[PBEsol+D3(BJ)] CaCs2Cl2I2 (100) [I4/mmm], 8.1 Å film: γ_surf = 0.39 J m⁻²
[DFT (r2SCAN)] Pd2Se3 [Pbcn]: electronic DOS in a window of about ±0.4 eV centered on the Fermi energy = 0.504 states/eV per atom
[SG4] ordered Sn0.125Ge0.125Si0.75 [P3m1], neutral germanium antisite on the tin site, 32-atom cell: theoretical energy of the lowest unoccupied state relative to the highest occupied state = 0.036 eV
[vdW-DF2] K4OBr2 [I4/mmm], (100) surface, 12.8 Å film: theoretical band gap = 0.53 eV
[mBEEF] RhZr6Sb2 [P31m]: electronic DOS in a window of about ±0.4 eV centered on the Fermi energy = 0.805 states/eV per atom
[PBEsol+D3] InAgSeSO8 [Cm]: conduction-band effective mass = 0.45 m_e
[DFT (PBEsol)] Sc3Y3MgSe8 [R-3m]: electronic DOS in a window of about ±0.4 eV centered on the Fermi energy = 0.306 states/eV per atom
[hybrid DFT (HSE06)] PdCaAs2 [P2_1/m], germanium dopant on an arsenic site (4-fold site), 1 in 16: electronic DOS in a window of about ±0.4 eV centered on the Fermi energy = 0.293 states/eV per atom
[hybrid DFT (HSE06)] Al4NiPtCo2 [R-3m], neutral aluminum antisite on the platinum site, 32-atom cell (remark: doubtful): total spin moment m_s of the cell = 12.15 μB
[r2SCAN+SOC] Ga2TaTi3C2 [P3m1]: theoretical band gap = 0.00 eV
[BEEF-vdW] La3CaSe4 [Pm-3m]: electronic DOS in a window of about ±0.4 eV centered on the Fermi energy = 0.643 states/eV per atom
[HSEsol] AuCs2H5 (100) [I4mm], 9.3 Å film: theoretical band gap = 2.37 eV
[DFT (r2SCAN)] Co13Rh3 [P-6m2]: lattice parameter a = 5.081 Å, c-axis length = 8.227 Å
[hybrid DFT (HSE06)] PdPt4Fe, (101)-oriented slab, about 11 Å thick, with Co for the outermost Pt: work function = 4.19 eV
[DFT (LDA)] Ti2WAl [P4/mmm], (110) surface, 6.8 Å film: work function = 4.79 eV
[hybrid DFT (HSE06)] Sn2Zn3O7 [Cmc2_1], neutral hydrogen interstitial, 48-atom cell, from the pure elements (remark: doubtful: it includes the strain energy of another functional's geometry): formation energy = 0.97 eV
[TM] TiCr2 [Fd-3m], Co substituting for Cr, 6.25% Co: electronic DOS in a window of about ±0.4 eV centered on the Fermi energy = 0.741 states/eV per atom
[DFT (r2SCAN)] Ga5Al7 [C2/m], neutral Ga-on-Al antisite (next to 7 Al and 5 Ga), 36-atom cell: electronic DOS in a window of about ±0.4 eV centered on the Fermi energy = 0.401 states/eV per atom
[r2SCAN+D3(BJ)] Y2CI2 [R-3m], isolated sheet, 2 layers: IP = 5.34 eV
[rev-vdW-DF2] AlAu2 (110) [Fm-3m], 17.0 Å film: work function = 4.92 eV
[DFT (LDA)] ordered In0.25Al0.75As (11-20) [P3m1], 4.1 Å film: electron affinity = 3.73 eV
[DFT (r2SCAN)] Tb2NiAs2 [P63/mmc], P substituting for As (3-fold site), 1 in 12: electronic DOS in a window of about ±0.4 eV centered on the Fermi energy = 0.485 states/eV per atom, spin polarization near E_F = -41.10 %, total spin moment m_s of the cell = 72.22 μB, highest spin magnetic moment among all atomic sites = 5.982 μB
[DFT (PBEsol)] Sc5As4Se [I4/m]: V/N = 19.8 A^3/atom
[MS1] Sn2Co2Ca (100) [I4/mmm], 8.3 Å film: work function = 3.89 eV
[DFT (PBEsol)] β-CaB2H8 [P4_2/m], barium dopant on a calcium site, 1 in 4: energy of substitution = -0.19 eV
[PET-OMat-S (machine-learned potential)] NaYTl2Cl6 [R-3], (11-20) surface, 3.8 Å film: γ_surf = 0.27 J m⁻²
[rev-vdW-DF2] Sc6Ag5Sn [Immm], (001) surface, 14.4 Å film: electronic DOS in a window of about ±0.2 eV centered on the Fermi energy = 1.032 states/eV per atom
[HISS] rock-salt HfN [Fm-3m], Cd substituting for Hf, 3.7% Cd: electronic DOS in a window of about ±0.4 eV centered on the Fermi energy = 0.218 states/eV per atom
[hybrid DFT (HSE06)] RbPdF6, (11-20) film, about 8 Å thick (on the ordered crystal's own axes), with Cl for the outermost F: work function = 7.59 eV
[rVV10] Hf4S5Se2Te [Cm], neutral vacant sulfur site (site 2 of 5), 24-atom cell, from the pure elements: formation energy = 4.41 eV
[DFT (r2SCAN)] AlCu2Sc3 [P4/mmm]: lattice parameter a = 3.261 Å, c-axis length = 10.03 Å, mass density = 4.500 g cm⁻³, mean nearest-neighbour distance = 2.808 Å, minimum distance between any two atoms = 2.767 Å
[HISS] AlCu2Ta (110) [P4mm], 8.0 Å film: electronic DOS in a window of about ±0.2 eV centered on the Fermi energy = 0.383 states/eV per atom